Computed values

* LaPdGeN (space group P4/nmm), (100) surface, 3.9 Å film: EV93 ionization energy 2.50 eV
* Pb4S2SeTe(10-10) (space group R-3m, #166), 5.0 Å film: hybrid DFT (HSE06) ionization energy 5.18 eV